First-principles data

compound	symmetry	theory	worst-axis ρ0λ [×10⁻¹⁶ Ω m²]
SrAg2Ge2	I4/mmm	r2SCAN	18.5
CaRhGa3 intermetallic	I4mm	r2SCAN	12.5